| crystal | system | functional | remark | NQCC C_Q for ¹⁷O [MHz] |
|---|---|---|---|---|
| low-density amorphous InGaZnO4 (5.53 g/cm³) | O atom (bonded to 1 Ga and 3 Zn at 1.86 to 2.16 Å), defect-free, quenched sample 5 | HSE06 on r2SCAN geometries | such values missed their lab check; a learned potential made the glass | 3.93 |